Relaxed structures from a DFT study of the Zn vacancy at the Se core of the 30° Shockley partial in ZnSe (F-43m)

They can include metastable forms and reference structures, such as a clean host or a free molecule. Learned potentials proposed many of the starting structures, and made any amorphous part.

The defect in the dipole's cell (Se288Zn287), relaxed in r2SCAN:
575
Lattice="21.4935 -19.6491 0.9503 20.2659 19.6491 -1.1305 0 0 16.0278" pbc="T T T"
Se 11.012 9.4 -0.546
Zn 27.242 10.268 -0.521
Se 27.241 12.696 -0.484
Se 15.695 6.118 -0.384
Zn 24.953 6.977 -0.411
Se 17.994 9.388 -0.38
Se 24.941 9.416 -0.43
Zn 13.336 10.189 -0.442
Zn 20.306 10.212 -0.377
Se 13.363 12.667 -0.438
Se 20.324 12.666 -0.355
Zn 15.694 13.464 -0.365
Zn 22.641 13.504 -0.387
Zn 22.712 3.685 -0.267
Se 22.662 6.132 -0.35
Zn 18.001 6.928 -0.348
Se 22.691 15.952 -0.317
Zn 18.088 16.759 -0.27
Se 25.246 -0.422 -0.068
Zn 20.58 0.406 -0.075
Zn 27.49 0.467 -0.093
Se 18.294 -0.414 -0.047
Se 23.12 -3.684 0.1
Zn 18.431 -2.861 0.101
Zn 25.427 -2.881 0.123
Se 16.139 -3.678 0.177
Se 30.208 -3.621 0.23
Se 11.317 -0.324 0.202
Zn 30.19 -6.127 0.32
Zn 11.5 -2.708 0.287
Se 13.903 -6.937 0.363
Zn 9.276 -6.078 0.524
Se 9.24 -3.659 0.58
Zn 32.561 -2.915 0.572
Se 37.242 -3.718 0.66
Zn 4.756 -2.849 0.754
Se 39.704 -0.429 0.807
Se 4.907 -0.402 0.888
Se 32.773 -0.417 0.855
Zn 2.623 0.422 0.944
Zn 37.427 0.413 0.856
Se 37.592 2.861 1.058
Zn 5.149 3.663 1.179
Zn 33.086 3.794 1.201
Se 33.07 6.208 1.268
Zn 30.745 0.67 1.4
Se 9.84 2.778 1.399
Zn 7.511 6.953 1.351
Se 30.757 3.034 1.45
Zn 12.084 3.608 1.532
Se 12.186 6.108 1.524
Zn 28.412 7.036 1.458
Se 28.41 9.459 1.469
Zn 26.102 13.538 1.532
Se 26.132 6.162 1.587
Zn 14.495 6.908 1.605
Se 14.507 9.384 1.569
Se 21.471 9.398 1.625
Zn 16.824 10.193 1.62
Zn 23.777 10.239 1.579
Se 16.85 12.658 1.638
Se 23.79 12.683 1.608
Se 16.934 2.846 1.723
Se 23.895 2.858 1.743
Zn 19.231 3.663 1.747
Zn 26.156 3.727 1.661
Se 19.181 6.119 1.664
Zn 21.482 6.947 1.652
Zn 19.173 13.481 1.653
Se 19.228 15.938 1.724
Zn 21.558 16.781 1.697
Se 21.783 -0.422 1.932
Se 28.71 -0.405 1.935
Zn 17.075 0.396 1.936
Zn 24.059 0.415 1.916
Se 14.787 -0.419 1.986
Se 24.274 -16.771 2.098
Zn 19.654 -15.949 2.132
Se 19.627 -3.686 2.103
Se 26.641 -3.67 2.147
Zn 21.925 -2.873 2.088
Se 19.71 -13.497 2.21
Se 26.669 -13.504 2.214
Zn 22.037 -12.676 2.189
Se 22.049 -10.218 2.214
Zn 24.372 -9.412 2.225
Se 17.387 -6.951 2.235
Se 24.359 -6.945 2.194
Zn 19.692 -6.134 2.186
Zn 26.677 -6.147 2.234
Zn 14.941 -2.853 2.173
Zn 28.964 -2.894 2.191
Zn 15.128 -12.645 2.292
Se 15.109 -10.214 2.327
Se 29.015 -10.214 2.3
Zn 17.421 -9.392 2.253
Se 31.358 -6.938 2.345
Se 12.64 -3.64 2.324
Zn 31.344 -9.43 2.394
Zn 12.724 -6.075 2.361
Zn 10.457 -9.366 2.474
Se 10.431 -6.939 2.508
Zn 33.696 -6.177 2.511
Se 33.742 -3.694 2.578
Se 5.874 -3.678 2.745
Zn 36.098 -2.903 2.666
Zn 8.169 -2.712 2.654
Se 8.376 -0.325 2.66
Se 36.244 -0.435 2.845
Zn 40.889 0.416 2.813
Se 1.416 -0.41 2.932
Zn 6.134 0.401 2.938
Zn 34 0.46 2.879
Zn 36.486 3.713 3.074
Se 6.283 2.886 3.198
Se 34.158 2.886 3.181
Zn 8.67 3.709 3.251
Zn 31.911 7.025 3.286
Se 8.653 6.178 3.382
Se 29.591 6.233 3.446
Zn 29.554 3.826 3.469
Zn 10.998 6.907 3.502
Se 11.012 9.399 3.464
Zn 27.237 10.261 3.484
Se 27.233 12.688 3.524
Se 13.393 2.805 3.593
Se 15.679 6.096 3.623
Zn 24.952 6.976 3.594
Se 17.988 9.378 3.627
Se 24.937 9.414 3.576
Zn 13.335 10.188 3.564
Zn 20.3 10.207 3.629
Se 13.363 12.666 3.57
Zn 15.694 13.464 3.642
Zn 22.637 13.501 3.619
Se 27.334 2.89 3.669
Zn 15.697 3.626 3.699
Zn 22.716 3.686 3.738
Se 22.661 6.132 3.657
Zn 17.988 6.916 3.658
Se 20.32 12.662 3.652
Se 22.68 15.95 3.692
Zn 18.088 16.761 3.734
Se 20.432 2.851 3.76
Se 18.32 -0.423 3.927
Se 25.246 -0.424 3.937
Zn 20.6 0.404 3.916
Zn 27.489 0.465 3.913
Zn 13.626 0.382 4.003
Se 20.784 -16.779 4.126
Zn 23.124 -15.953 4.104
Se 23.12 -3.685 4.105
Zn 18.439 -2.869 4.095
Zn 25.427 -2.882 4.13
Se 23.182 -13.493 4.188
Zn 18.574 -12.669 4.221
Zn 25.519 -12.688 4.213
Se 25.533 -10.216 4.236
Zn 20.89 -9.404 4.218
Se 20.865 -6.95 4.192
Zn 16.213 -6.136 4.239
Zn 23.178 -6.145 4.191
Se 16.151 -3.698 4.156
Se 30.207 -3.619 4.239
Se 16.253 -13.495 4.283
Se 18.573 -10.221 4.251
Zn 13.944 -9.399 4.333
Zn 27.859 -9.41 4.298
Se 13.914 -6.971 4.323
Se 27.864 -6.928 4.255
Zn 30.19 -6.124 4.331
Zn 11.566 -2.932 4.431
Se 11.625 -10.201 4.454
Zn 9.278 -6.139 4.537
Se 9.259 -3.719 4.604
Zn 32.561 -2.914 4.58
Se 37.242 -3.718 4.666
Zn 4.737 -2.847 4.756
Se 39.709 -0.426 4.805
Zn 9.313 0.399 4.764
Se 11.55 -0.558 4.853
Se 4.838 -0.398 4.885
Se 32.774 -0.417 4.861
Zn 37.429 0.413 4.861
Zn 2.566 0.431 4.954
Se 37.592 2.862 5.066
Zn 5.117 3.689 5.178
Zn 33.086 3.79 5.205
Se 9.767 2.825 5.306
Se 33.069 6.204 5.27
Zn 30.744 0.667 5.405
Zn 7.499 6.949 5.381
Se 30.756 3.031 5.456
Zn 12.132 3.539 5.54
Se 12.157 6.048 5.525
Zn 28.409 7.023 5.464
Se 28.404 9.444 5.473
Zn 26.091 13.516 5.542
Se 26.128 6.155 5.593
Zn 14.471 6.877 5.609
Se 14.492 9.358 5.574
Se 21.466 9.395 5.632
Zn 16.811 10.177 5.625
Zn 23.772 10.232 5.587
Se 16.842 12.645 5.644
Se 23.779 12.675 5.615
Se 16.945 2.841 5.721
Se 23.895 2.855 5.75
Zn 19.238 3.667 5.748
Zn 26.156 3.722 5.667
Se 19.18 6.12 5.669
Zn 21.482 6.946 5.658
Zn 19.164 13.473 5.659
Se 19.217 15.932 5.73
Zn 21.545 16.777 5.705
Se 21.781 -0.422 5.939
Se 28.709 -0.407 5.942
Zn 17.19 0.397 5.938
Zn 24.059 0.412 5.922
Se 14.939 -0.45 5.984
Se 24.252 -16.765 6.112
Zn 19.655 -15.949 6.139
Se 19.627 -3.686 6.107
Zn 21.926 -2.873 6.093
Se 19.709 -13.497 6.218
Se 26.656 -13.491 6.23
Zn 22.037 -12.678 6.196
Se 22.047 -10.219 6.223
Zn 24.371 -9.414 6.238
Se 17.384 -6.954 6.24
Se 24.357 -6.947 6.204
Zn 19.69 -6.135 6.191
Zn 26.675 -6.149 6.249
Se 26.639 -3.672 6.157
Zn 15.005 -2.89 6.178
Zn 28.962 -2.895 6.2
Zn 15.127 -12.647 6.297
Se 15.104 -10.216 6.331
Se 29.012 -10.22 6.32
Zn 17.417 -9.396 6.258
Zn 31.342 -9.437 6.404
Se 31.356 -6.944 6.355
Zn 12.778 -6.237 6.372
Se 12.766 -3.831 6.362
Zn 10.456 -9.409 6.478
Se 10.447 -6.989 6.511
Zn 33.694 -6.181 6.519
Se 33.74 -3.697 6.586
Zn 8.165 -2.853 6.639
Se 5.848 -3.698 6.748
Zn 36.095 -2.904 6.672
Se 8.214 -0.414 6.82
Se 36.243 -0.436 6.849
Zn 40.871 0.417 6.825
Se 1.392 -0.413 6.948
Zn 5.96 0.418 6.926
Zn 33.999 0.461 6.886
Zn 36.484 3.714 7.081
Se 6.244 2.869 7.201
Se 34.155 2.887 7.19
Zn 8.625 3.614 7.313
Zn 31.913 7.008 7.294
Se 8.655 6.099 7.386
Zn 29.554 3.819 7.477
Se 29.59 6.225 7.453
Zn 10.993 6.873 7.513
Se 11.005 9.368 7.469
Zn 27.236 10.247 7.491
Se 27.234 12.674 7.529
Se 13.417 2.794 7.6
Se 15.675 6.097 7.626
Zn 24.951 6.97 7.601
Se 17.981 9.376 7.633
Se 24.934 9.407 7.583
Zn 13.327 10.171 7.569
Zn 20.294 10.202 7.636
Se 13.356 12.651 7.576
Zn 15.686 13.455 7.647
Zn 22.628 13.493 7.627
Se 27.332 2.886 7.676
Zn 15.721 3.632 7.697
Zn 22.717 3.685 7.745
Se 22.66 6.129 7.663
Zn 17.986 6.915 7.664
Se 20.311 12.656 7.659
Se 22.666 15.94 7.697
Zn 18.078 16.756 7.741
Se 20.434 2.851 7.765
Se 25.244 -0.424 7.946
Zn 20.619 0.406 7.937
Zn 27.488 0.463 7.921
Se 11.558 -0.608 8.003
Se 18.345 -0.424 7.964
Zn 13.758 0.372 7.963
Se 20.777 -16.779 8.139
Zn 23.116 -15.95 8.124
Se 23.117 -3.684 8.113
Zn 18.462 -2.871 8.112
Zn 25.424 -2.882 8.138
Se 23.177 -13.491 8.202
Zn 18.57 -12.668 8.228
Zn 25.514 -12.691 8.238
Zn 20.884 -9.404 8.225
Se 20.86 -6.949 8.2
Zn 23.173 -6.144 8.198
Se 16.179 -3.706 8.185
Se 30.206 -3.624 8.247
Se 16.248 -13.494 8.292
Se 18.567 -10.22 8.26
Se 25.531 -10.22 8.25
Zn 27.86 -9.424 8.321
Se 27.863 -6.939 8.268
Zn 16.224 -6.145 8.255
Zn 30.187 -6.13 8.339
Zn 13.954 -9.429 8.361
Se 13.936 -7.006 8.377
Zn 11.599 -2.992 8.36
Se 11.631 -10.222 8.462
Zn 9.289 -6.184 8.534
Se 9.286 -3.767 8.592
Zn 32.559 -2.917 8.587
Se 37.234 -3.726 8.672
Zn 4.724 -2.868 8.771
Se 39.695 -0.43 8.815
Se 4.805 -0.42 8.912
Se 32.775 -0.419 8.87
Zn 9.477 0.341 8.873
Zn 37.419 0.413 8.869
Zn 2.54 0.426 8.974
Se 37.586 2.862 9.074
Zn 5.127 3.666 9.227
Zn 33.085 3.79 9.217
Se 9.821 2.768 9.324
Se 33.067 6.204 9.285
Zn 30.745 0.665 9.416
Zn 7.525 6.881 9.411
Se 30.755 3.03 9.465
Se 12.162 6.038 9.534
Zn 28.41 7.019 9.47
Se 28.408 9.439 9.479
Zn 12.186 3.531 9.578
Se 26.129 6.153 9.6
Zn 14.474 6.876 9.62
Se 14.49 9.355 9.581
Se 21.461 9.389 9.637
Zn 16.808 10.175 9.634
Zn 23.768 10.221 9.594
Se 23.771 12.662 9.62
Zn 26.084 13.494 9.551
Se 16.942 2.844 9.727
Zn 26.157 3.72 9.675
Se 19.178 6.117 9.674
Zn 21.48 6.941 9.664
Se 16.837 12.642 9.651
Zn 19.159 13.47 9.667
Se 19.209 15.928 9.737
Zn 21.535 16.771 9.713
Se 23.895 2.855 9.758
Zn 19.238 3.664 9.754
Zn 17.152 0.4 9.946
Zn 24.064 0.413 9.935
Se 14.887 -0.439 9.998
Se 21.789 -0.422 9.959
Se 28.708 -0.408 9.95
Se 24.255 -16.771 10.126
Zn 19.648 -15.947 10.15
Se 19.633 -3.686 10.128
Zn 21.931 -2.873 10.107
Se 19.703 -13.496 10.226
Se 26.663 -13.514 10.245
Zn 22.03 -12.675 10.207
Se 22.041 -10.216 10.231
Zn 24.365 -9.412 10.247
Se 24.353 -6.945 10.211
Zn 19.692 -6.136 10.205
Se 26.637 -3.671 10.164
Zn 14.993 -2.881 10.176
Zn 28.96 -2.896 10.206
Zn 15.127 -12.653 10.314
Se 29.019 -10.27 10.328
Zn 17.418 -9.396 10.273
Se 17.387 -6.954 10.262
Zn 26.672 -6.146 10.254
Se 15.108 -10.223 10.362
Zn 31.338 -9.454 10.409
Se 31.354 -6.958 10.359
Zn 12.763 -6.176 10.381
Se 12.734 -3.757 10.368
Zn 10.465 -9.423 10.483
Se 10.459 -7.006 10.512
Zn 33.69 -6.188 10.524
Se 33.738 -3.703 10.592
Zn 8.157 -2.913 10.618
Zn 36.093 -2.908 10.681
Se 5.833 -3.726 10.753
Se 8.249 -0.518 10.785
Zn 40.856 0.417 10.833
Se 36.242 -0.439 10.861
Zn 6.02 0.361 10.929
Zn 33.999 0.46 10.896
Se 1.373 -0.42 10.961
Zn 36.483 3.713 11.092
Se 6.292 2.82 11.218
Se 34.155 2.886 11.199
Zn 31.911 7.022 11.308
Zn 8.706 3.462 11.41
Se 8.681 6.007 11.409
Zn 29.554 3.824 11.486
Se 29.59 6.231 11.463
Zn 10.99 6.866 11.523
Se 11.004 9.363 11.474
Zn 27.235 10.241 11.497
Se 27.237 12.664 11.533
Se 13.425 2.803 11.631
Se 15.683 6.102 11.634
Zn 24.951 6.967 11.608
Se 17.985 9.378 11.64
Se 24.933 9.403 11.589
Zn 13.326 10.171 11.577
Zn 20.297 10.203 11.643
Se 13.356 12.651 11.582
Zn 22.628 13.492 11.632
Se 27.333 2.889 11.685
Zn 15.719 3.634 11.708
Se 22.659 6.127 11.669
Zn 17.992 6.918 11.671
Se 20.312 12.657 11.665
Zn 15.687 13.456 11.656
Se 22.664 15.938 11.7
Se 20.43 2.851 11.773
Zn 22.715 3.682 11.752
Zn 18.082 16.756 11.752
Zn 20.601 0.405 11.944
Zn 27.49 0.465 11.93
Se 11.407 -0.492 11.999
Se 18.32 -0.419 11.97
Se 25.245 -0.422 11.958
Zn 13.632 0.334 11.975
Se 20.775 -16.779 12.144
Zn 23.115 -15.951 12.134
Se 23.118 -3.682 12.126
Zn 18.446 -2.865 12.122
Zn 25.425 -2.88 12.147
Se 23.176 -13.492 12.206
Zn 18.569 -12.667 12.24
Zn 25.514 -12.695 12.244
Zn 20.884 -9.402 12.236
Se 20.862 -6.948 12.213
Zn 23.174 -6.142 12.208
Se 16.158 -3.689 12.195
Se 16.249 -13.495 12.307
Se 18.568 -10.219 12.273
Se 25.531 -10.223 12.252
Zn 27.861 -9.426 12.31
Se 27.864 -6.941 12.266
Zn 16.213 -6.129 12.266
Zn 30.188 -6.132 12.341
Se 30.206 -3.625 12.251
Zn 13.942 -9.395 12.372
Se 13.916 -6.966 12.389
Zn 11.566 -2.843 12.374
Se 11.626 -10.205 12.485
Zn 9.301 -6.207 12.534
Se 9.303 -3.809 12.568
Zn 32.559 -2.918 12.593
Se 37.237 -3.725 12.681
Zn 4.719 -2.857 12.773
Se 39.702 -0.431 12.833
Se 4.801 -0.413 12.912
Se 32.773 -0.419 12.876
Zn 37.424 0.41 12.88
Zn 2.542 0.427 12.97
Se 37.589 2.858 13.081
Zn 5.15 3.652 13.226
Zn 33.086 3.796 13.224
Se 33.068 6.21 13.294
Zn 30.746 0.67 13.423
Zn 7.525 6.902 13.377
Se 9.922 2.76 13.477
Se 30.756 3.034 13.473
Se 12.187 6.101 13.548
Zn 28.41 7.029 13.48
Se 28.408 9.45 13.492
Zn 26.082 13.489 13.549
Zn 12.214 3.616 13.609
Se 26.129 6.157 13.609
Zn 14.5 6.906 13.628
Se 14.503 9.38 13.589
Se 21.464 9.391 13.644
Zn 16.821 10.19 13.641
Zn 23.77 10.221 13.6
Se 23.77 12.661 13.626
Se 16.942 2.853 13.739
Zn 26.155 3.724 13.683
Se 19.182 6.12 13.681
Zn 21.483 6.942 13.672
Se 16.847 12.654 13.659
Zn 19.17 13.478 13.675
Se 19.223 15.935 13.746
Zn 21.553 16.777 13.723
Se 23.893 2.857 13.766
Zn 19.237 3.667 13.763
Zn 24.053 0.414 13.942
Se 14.858 -0.422 13.999
Se 21.774 -0.419 13.967
Se 28.711 -0.406 13.957
Zn 17.125 0.407 13.954
Se 24.266 -16.77 14.126
Se 19.623 -3.681 14.136
Zn 21.922 -2.87 14.115
Zn 10.421 0.305 14.055
Zn 19.65 -15.949 14.157
Se 19.707 -13.498 14.233
Se 26.669 -13.519 14.24
Zn 22.034 -12.677 14.214
Se 22.046 -10.218 14.236
Zn 24.369 -9.412 14.249
Se 24.358 -6.946 14.216
Zn 19.687 -6.13 14.213
Se 26.641 -3.671 14.169
Zn 14.967 -2.856 14.19
Zn 28.963 -2.895 14.212
Se 8.15 -0.566 14.191
Zn 15.125 -12.637 14.321
Se 29.019 -10.254 14.317
Zn 17.415 -9.387 14.281
Se 17.381 -6.945 14.269
Zn 26.676 -6.147 14.255
Se 15.102 -10.205 14.367
Zn 31.34 -9.445 14.411
Se 31.356 -6.951 14.363
Zn 12.738 -6.121 14.392
Se 12.696 -3.699 14.372
Zn 10.458 -9.387 14.507
Zn 33.692 -6.184 14.531
Se 10.441 -6.967 14.552
Se 33.739 -3.7 14.598
Zn 8.143 -2.931 14.563
Se 5.822 -3.735 14.749
Zn 36.095 -2.906 14.688
Zn 40.882 0.415 14.846
Se 36.242 -0.438 14.868
Zn 6.082 0.427 14.924
Zn 33.999 0.46 14.901
Se 1.404 -0.415 14.978
Zn 36.484 3.713 15.096
Se 6.337 2.866 15.217
Se 34.156 2.887 15.204
Zn 31.912 7.03 15.315
Se 8.673 6.126 15.399
Zn 8.762 3.629 15.455
Zn 29.555 3.829 15.492
Se 29.592 6.236 15.47
Zn 11.001 6.909 15.536
Se 13.436 2.842 15.648
Se 27.334 2.891 15.691
Zn 15.724 3.651 15.723
Se 20.427 2.853 15.783
Zn 13.565 0.359 15.939
Se 20.783 -16.78 16.149
Zn 23.124 -15.954 16.133
Se 23.183 -13.493 16.21
Zn 18.572 -12.668 16.244
Zn 25.522 -12.693 16.239
Zn 20.889 -9.403 16.24
Se 20.865 -6.949 16.214
Zn 23.177 -6.143 16.211
Se 16.252 -13.495 16.306
Se 18.573 -10.22 16.273
Se 25.535 -10.22 16.254
Zn 27.862 -9.418 16.306
Se 27.866 -6.934 16.27
Zn 16.206 -6.117 16.272
Zn 13.939 -9.37 16.378
Se 11.628 -10.196 16.492
